Computed values

Formula	Case	Theory	Remark	Result
reaction AlCpCl* → Al(Cp)* + Cl* on Al/Cu-terminated η2-CuAl(001) (axes b < c < a)	-	optB88-vdW//rev-vdW-DF2	this method puts whole depositions too far uphill	reaction energy with each species adsorbed separately 0.02 eV
hydroxylated (0001) surface of hexagonal La2O3 with 10.0 OH groups per nm²	C atom (bonded to O and 2 C, and to O of the surface) of intact adsorbed acetylacetone (enol), areal coverage of 0.83 per square nanometer	r²SCAN ΔSCF on r²SCAN+rVV10 geometries	not checked against measurements; one of several forms of this termination; the surface is metastable, as it has a lower form; at best metastable, as a reacted form is lower; a bond of the surface opens; a little less sure, as it converged slowly	C 1s photoelectron peak shift on the binding-energy scale, measured from C bonded to O and 2 C in Hacac vapour with heavy neighbours 1.25, 1.43 and 1.50 Å away -1.61 eV; final-state (screening) part of the C 1s shift (relative to C bonded to O and 2 C in gaseous Hacac, 1.25, 1.43 and 1.50 Å from its heavy neighbours) -1.21 eV
Si(111) slab with H atoms on the remaining surface sites	band of the Si-H stretch of SiH bonded to three Si (2 modes per cell) beside the reacting site before the step SiH2Cl2(g) → SiHCl2* + H* (at two neighbouring top atoms (bare Si and bare Si)), A_cell = 1.2 nm²	DFT (PBEsol)	-	intensity-weighted centroid of the harmonic frequencies 2090 cm^-1
Si2Cl6 adsorbed on Co/Si-terminated CoSi(100) precovered with 0.6 iPr-dad per nm²	1.56 nm² cell, iPr-dad: 1,4-diisopropyl-1,4-diazabutadiene	r²SCAN+rVV10//rev-vdW-DF2	the same calculation in rev-vdW-DF2 missed its lab check on clean surfaces; an adsorbed state may be short-lived; the slab's lower magnetic state isn't used	binding energy to the surface (negative if bound) -1.61 eV